First-principles data

DyCuIn (P-62m) was studied in r2SCAN, where its electron occupation of the 5p subshell per indium atom equals 2.5 and its barycentre of the filled part of the In 5p band referenced to the Fermi energy equals -2.49 eV. WMnRuAl (#216) was studied in r2SCAN, where its ε_2^inter(0.5 eV) equals 1.0, its ε_2^inter(0.75 eV) equals 2.1, its ε_2^inter(1 eV) equals 2.6, its ε_2^inter(1.25 eV) equals 5.9, its ε_2^inter(1.5 eV) equals 18 and its ε_2^inter(2 eV) equals 36.